Computed values

r2SCAN gives Si: silicon with 1 Pd and 2 H added, and 1 Si removed, in charge state −1, structure c9ffad an energy relative to the starting structure of -2.24 eV.

r2SCAN+rVV10 predicts that NaCaAs (sodium calcium arsenide) (No. 62) has a net spin moment of 0.0 μ_B/atom.

r2SCAN predicts that the (211) surface of Mg2Pt (I4/mcm) has a vacuum work function of 3.9 eV.

PBE predicts that Cs2Pt4CdZn intermetallic (No. 51) has a formation energy per atom of -0.3 eV per atom.